Computed values

* gaseous SnH3(SMe)⁺, doublet, cation of: trihydrido(methanethiolato)tin: ωB97X-D3(BJ) stockholder (Hirshfeld) charge on Sn 0.56 e, Hirshfeld net atomic charge of each hydrogen atom bonded only to the central tin atom -0.02 e, Hirshfeld charge on the methanethiolato ligand 0.51 e, Hirshfeld spin population ρ<sub>spin</sub>(Sn) 0.02, Hirshfeld atomic spin population of each lone hydrogen atom on the central tin 0, Hirshfeld spin population on the methanethiolato ligand 0.96
* Σ7 (321)[-111] symmetric tilt grain boundary in rock-salt TaC: r2SCAN radius of the largest sphere that contains no nucleus 2.37 Å
* ionizing electron–Si(SiH<sub>3</sub>)Cl<sub>2</sub> collision in the gas phase that yields the SiCl<sub>2</sub> cation, a neutral SiH<sub>3</sub> fragment and 2 free electrons: CCSD(T)//ωB97X-D3(BJ) (remark: not checked against measurements) thermodynamic threshold energy at 0 K 11.12 eV
* an O vacancy holding one H in amorphous In-Zn oxide (In:Zn = 1:1): HSE06 (relaxed in HSE06) (remark: a learned potential made the glass; not checked against measurements; leaves out levels buried in the valence band; some of its traps are shallow in r2SCAN, and may ionise in a larger cell) site-to-site spread (SD) of the occupied defect Kohn-Sham eigenvalue, charge state -1 0.19 eV
* adsorbate reaction HCl* + O* ⟶ OH* + Cl* on the (111) surface of iridium: harmonic transition-state theory on optB88-vdW//rev-vdW-DF2 (remark: the same calculation in rev-vdW-DF2 missed its lab check on barriers) log10 k<sub>fwd</sub> (s⁻¹ per site, unit coverages) at 200 °C 10.9, log10 k<sub>fwd</sub> (s⁻¹ per site, unit coverages) at 300 °C 10.9, log10 k<sub>fwd</sub> (s⁻¹ per site, unit coverages) at 400 °C 10.9, log10 of the reverse rate constant in s⁻¹ at 300 °C, per site at unit coverages 5.8
* single Zn atom on freestanding 1H-MoS<sub>2</sub> monolayer with an S divacancy formed by removing the top and bottom S atoms of one column: r2SCAN+rVV10 (remark: not checked against measurements; assumes that the spin changes freely) barrier to cross the sheet from its landing position 2.83 eV
* the gas-phase dissociation Ga(OSiH3)⁺ → Ga + SiH3O⁺ (rearranged): ωB97M-V//ωB97X-D3(BJ) (remark: not checked against measurements) energy change on dissociation at 0 K 1.41 eV
* layer of adsorbed CH<sub>3</sub>CH(CH<sub>3</sub>)O on the Al-terminated γ-TiAl(110) slab, surface cell area 1.37 nm²: rev-vdW-DF2 Φ at 0.7 adsorbates per nm² 3.81 eV, Bader net charge per adsorbed species (mean) at 0.7/nm² -0.98 e, Φ at 1.5 adsorbates per nm² 3.47 eV, Bader net charge per adsorbed species (mean) at 1.5/nm² -0.99 e, Φ at 2.2 adsorbates per nm² 3.28 eV, Bader net charge per adsorbed species (mean) at 2.2/nm² -0.98 e
* a-SiO<sub>2</sub> (4.1 OH/nm²), reaction O-H* + Ru(EtCp)(NC4H4) → O-Ru(EtCp)* + pyrrole (Ru(EtCp)(NC4H4) = (ethylcyclopentadienyl)(pyrrolyl)ruthenium) at a full inhibitor layer of acetic acid (bound by AcOH + OH* → C2H3O2* + H2O; 3.4 per nm²), 1.45 nm² supercell: ωB97M-V//r2SCAN+rVV10 (remark: not checked against measurements; from a constrained structure, not a true saddle; one patch of a glass that a learned potential made; the slab has a lower form) transition-state energy relative to the separated reactants 1.75 eV, reaction barrier from the adsorbed state 2.61 eV, ΔE<sub>TS</sub> = E<sub>TS</sub>(with inhibitor) − E<sub>TS</sub>(without inhibitor), best site on each surface 2.08 eV
* amorphous In-Ga-Zn-O (In:Ga:Zn = 1:3:2), Ga atom (bonded to 4 O at 1.81 to 1.90 Å) (the lower in coupling of 2 such), quenched structure 7, no defects: r2SCAN (remark: such values missed their lab check; a learned potential made the glass) C_Q(⁷¹Ga) 10.5 MHz, EFG tensor asymmetry 0.88
* gas-phase reaction [V(OEt)4]2 → 2 V(OEt)4: a collision-limit estimate on PBE0-D3(BJ) (remark: not checked against measurements; a ground state's spin is unsure; at the collision or kT/h limit) log10 of the upper-bound first-order rate constant (s⁻¹) in the high-pressure limit at 400 °C 13.1
* BMe3 adsorbed on β-Si3N4(0001) with 6.0 NH2 and 6.0 NH per nm², molecularly adsorbed at 0.67 per nm²: rev-vdW-DF2//r2SCAN+rVV10 (remark: not checked against measurements) energy of adsorption, negative when adsorption is favorable -0.80 eV
* Ag (Fm-3m), O trapped at a vacancy: r2SCAN (remark: not checked against measurements) log10 of the vacancy-to-host-atom ratio at which half of the oxygen is trapped at 100 °C -6.9, log10 of the vacancy-to-host-atom ratio at which half of the oxygen is trapped at 400 °C -4.4, log10 of the vacancy-to-host-atom ratio at which half of the oxygen is trapped at 800 °C -3.3
* layered hexagonal (held flat) Al0.67Sc0.33N with B on 8.33% of the cation sites, clamped to the wurtzite phase's (0001) plane at -1% biaxial strain, one quasi-random Al28Sc16B4N48 cell: r2SCAN (remark: the same calculation in HSE06 missed its lab check) calculated energy gap (counting any defect levels) 2.12 eV
* Li + Te system (two neutral atoms in free space), lowest-energy state found, classical scattering from the repulsive branch, as a function of c.m. collision energy: scalar-relativistic Hartree-Fock (remark: not checked against measurements) elastic momentum-transfer cross section Q<sub>m</sub> at 100 eV 2.31 Å², elastic momentum-transfer cross section Q<sub>m</sub> at 300 eV 1.22 Å², elastic momentum-transfer cross section Q<sub>m</sub> at 1000 eV 0.504 Å², elastic momentum-transfer cross section Q<sub>m</sub> at 3000 eV 0.200 Å²
* gas-phase reaction GeH3F → GeH3 + F: a collision-limit estimate on PBE0-D3(BJ) (remark: not checked against measurements) log10 of the upper-bound first-order rate constant (s⁻¹) in the high-pressure limit at 200 °C -38.8, log10 of the upper-bound first-order rate constant (s⁻¹) in the high-pressure limit at 300 °C -29.1, log10 of the upper-bound first-order rate constant (s⁻¹) in the high-pressure limit at 400 °C -22.2
* F on O's site in amorphous In-Ga-Zn oxide (In:Ga:Zn = 10:1:1), at an O site originally bonded to Zn at 2.03 Å, In at 2.13 Å, In at 2.16 Å, In at 2.37 Å: r2SCAN (remark: a learned potential made the glass; not checked against measurements; one site in one model) O vacancy filling energy relative to ½F<sub>2</sub> (q = 0 empty, q = +1 filled, E<sub>F</sub> at the CBM, negative if exothermic) -4.63 eV, O vacancy filling energy relative to ½F<sub>2</sub> (q = +2 empty, q = +1 filled, E<sub>F</sub> at the CBM, negative if exothermic) -3.93 eV
* anatase TiO2 with 2 Al for Ti and 2 Ta for Ti in 8 formula units, lowest arrangement found, stress-free: HSE06 on r2SCAN+rVV10 geometries (remark: the same calculation in r2SCAN+rVV10 missed its lab check; these methods wrongly put other TiO2 phases below rutile) ΔE vs. rutile -75.9 meV per formula unit
* Mg at the (10-12)[1-210] symmetric tilt grain boundary in hcp Ru, substituting for Ru 1.9 Å from the boundary plane, one solute atom per 0.69 nm²: r2SCAN (remark: this method missed its lab check) energy change on moving the solute from a substitutional site in bulk Ru to the segregation site -0.24 eV
* model native oxide of Mo: a-MoO<sub>3</sub>, 4.1 OH nm⁻², reaction OH* + aniline → NHPh* + H2O, 1.46 nm² supercell: rev-vdW-DF2//r2SCAN+rVV10 (remark: r2SCAN+rVV10 missed its lab check on barriers; one patch of a glass that a learned potential made) transition-state energy relative to the separated reactants 0.39 eV
* amorphous In-Ga-Zn-O (In:Ga:Zn = 1:2:1), Ga atom (bonded to 4 O; 3.72 Å from the defect) (the lower in coupling of 2 such) at an O vacancy (charge 0; the missing O was bonded to 3 In and 1 Ga; nearest metals In at 1.3 Å, Ga at 2.0 Å, In at 2.4 Å, In at 2.5 Å and Zn at 3.1 Å): r2SCAN (remark: such values missed their lab check; a learned potential made the glass; the sign means little, as η is near 1) C_Q(⁷¹Ga) 18.2 MHz, EFG tensor asymmetry 0.93
* Si(100)-(2×1), with one H on each dimer atom, then modified (added HF: 0.8 per nm²), recoil ejection of F from the surface, kick along the outward normal to the F atom, which has 1 F-Si bond to the surface and is outermost, 1.18 nm² cell at 0 K, one trajectory after a recoil of 7.33 eV: r2SCAN molecular dynamics net potential-energy increase ΔE<sub>p</sub> after 6.47 fs 1.40 eV, net potential-energy increase ΔE<sub>p</sub> after 13.98 fs 3.00 eV, net potential-energy increase ΔE<sub>p</sub> after 22.8 fs 4.17 eV, net potential-energy increase ΔE<sub>p</sub> after 33.3 fs 4.98 eV, net potential-energy increase ΔE<sub>p</sub> after 45.3 fs 5.54 eV, net potential-energy increase ΔE<sub>p</sub> after 60.3 fs 5.79 eV
* clean monoclinic HfO<sub>2</sub>(001), ordered monolayer of the thiol C4H10S (R-SH → RS* + H*, R = butyl, H* on a surface anion): rev-vdW-DF2 (remark: this kind of calculation missed its lab check) packing density with the lower energy per molecule (2.53 vs. 3.79) 2.53 molecules/nm²
* Br-covered Al(110) at a coverage of 4.4 Br atoms/nm², starting from the clean surface, reaction 1/2 Br2(g) → Br(surface), 0.90 nm² surface cell: rev-vdW-DF2//r2SCAN+rVV10 (remark: r2SCAN+rVV10 missed its lab check) avg. reaction energy, zero to current coverage -1.99 eV, mean reaction energy between 2.2 nm⁻² and this coverage -1.96 eV